Calculated properties

Formula  System  Theory  Remark  Result
β-Si3N4(0001) with 6.0 NH2 and 6.0 NH per nm²  etch step (*N)2(*NH)SiF + H2S(g) → (*N)2SiF(SH)···*NH2 (H2S adding across the Si-N back bond (to *NH)), 1.50 nm² cell  HSE06-D3(BJ)//r2SCAN+rVV10  -  theoretical E_gap (thin slab, incl. surface states, before reaction) 4.30 eV; HOMO level of the slab before the etch step (E_vac = 0) -5.05 eV; vacuum-aligned LUMO level of the starting slab -0.74 eV; theoretical thin-slab energy gap with the products still on the surface, taking surface states into account 4.41 eV
α-cristobalite SiO2(101) slab terminated by 4.9 single Si–OH groups per nm² of surface  etch step (*O)2SiF2 + CF4(g) → (*O)SiF3 + *OCF3 (CF4 breaking the Si-O back bond; once the site has reacted with 1 HF), A_cell = 1.63 nm²  HSE06-D3(BJ)//r2SCAN+rVV10  -  theoretical E_gap (thin slab, incl. surface states, before reaction) 7.72 eV; HOMO level of the slab before the etch step (E_vac = 0) -9.16 eV; vacuum-aligned LUMO level of the starting slab -1.44 eV; theoretical electronic band gap of the thin slab in the transition structure, with surface states included 3.43 eV; theoretical thin-slab energy gap with the products still on the surface, taking surface states into account 7.67 eV
(2×1) Si0.5Ge0.5(100) with one hydrogen atom chemisorbed on each atom of the surface dimers  etch step (*GeH)(*Si)2SiH + H2O(g) → (*GeH)(*Si)SiH(OH) + *SiH (H2O breaking the Si-Si back bond), target Si bound before the step to H at 1.49 Å, Ge at 2.46 Å and two Si neighbours at 2.35 and 2.36 Å, 2.36 Å bond severed, in-plane cell area 1.22 nm²  HSE06-D3(BJ)//r2SCAN+rVV10  its k-points omit Γ, so the gap may be too wide; one random arrangement of the alloy  theoretical E_gap (thin slab, incl. surface states, before reaction) 2.07 eV; HOMO level of the slab before the etch step (E_vac = 0) -5.27 eV; vacuum-aligned LUMO level of the starting slab -3.20 eV; theoretical electronic band gap of the thin slab in the transition structure, with surface states included 1.94 eV; theoretical thin-slab energy gap with the products still on the surface, taking surface states into account 2.15 eV
Ge(110):H (1 H per top Ge)  etch step (*Ge)(*GeH)GeF2 + HF(g) → (*Ge)GeF3 + *GeH2 (HF breaking the Ge-Ge chain bond; once the site has reacted with 1 HF), A_cell = 1.36 nm²  HSE06-D3(BJ)//r2SCAN+rVV10  its k-points omit Γ, so the gap may be too wide  theoretical E_gap (thin slab, incl. surface states, before reaction) 2.41 eV; HOMO level of the slab before the etch step (E_vac = 0) -5.42 eV; vacuum-aligned LUMO level of the starting slab -3.01 eV; theoretical electronic band gap of the thin slab in the transition structure, with surface states included 1.77 eV; theoretical thin-slab energy gap with the products still on the surface, taking surface states into account 2.10 eV
Si(100)-(2×1), with one H on each dimer atom  etch step H2O2(g) → H2O (near the surface, with no covalent bond to it) + O (on the site's own Si and its neighbour Si), with the surface's Si-Si parted (the first reaction of H2O2 near the Si-O back bond of (*O)(*Si)(*SiH)SiH; O inserted in one of its back bonds), 1.18 nm² cell  HSE06-D3(BJ)//r2SCAN+rVV10  its k-points omit Γ, so the gap may be too wide  theoretical E_gap (thin slab, incl. surface states, before reaction) 2.29 eV; HOMO level of the slab before the etch step (E_vac = 0) -5.59 eV; vacuum-aligned LUMO level of the starting slab -3.31 eV; theoretical electronic band gap of the thin slab in the transition structure, with surface states included 1.69 eV; theoretical thin-slab energy gap with the products still on the surface, taking surface states into account 2.30 eV
4H-SiC(0001), with one H on each top Si atom  etch step (*C)3SiH + HCl(g) → (*C)2SiHCl + *CH (HCl breaking the Si-C back bond), 0.98 nm² cell  r2SCAN+rVV10  on the hexagonally stacked one of this polytype's two terraces  theoretical E_gap (thin slab, incl. surface states, before reaction) 2.84 eV; theoretical electronic band gap of the thin slab in the transition structure, with surface states included 2.78 eV; theoretical thin-slab energy gap with the products still on the surface, taking surface states into account 2.76 eV
unpassivated GaN(10-10) surface  etch step CH2F2(g) → CH2F (on 1 N) + F (on 1 Ga) (CH2F2 breaking its C-F bond), A_cell = 0.99 nm²  r2SCAN+rVV10  -  theoretical E_gap (thin slab, incl. surface states, before reaction) 1.92 eV; theoretical electronic band gap of the thin slab in the transition structure, with surface states included 1.46 eV; theoretical thin-slab energy gap with the products still on the surface, taking surface states into account 2.01 eV
amorphous Si2N2O with 1.7 NH2, 3.4 OH and 3.4 NH per nm²  reaction NH2* + aniline → NHPh* + NH3 (surface group's replacement), 1.18 nm² cell  HSE06-D3(BJ)//r2SCAN+rVV10  one patch of a glass that a learned potential made  theoretical energy gap of the unreacted thin slab including surface states 5.19 eV; E_HOMO (slab, vs. vacuum, before reaction) -6.25 eV; E_LUMO − E_vac of the slab before reaction -1.06 eV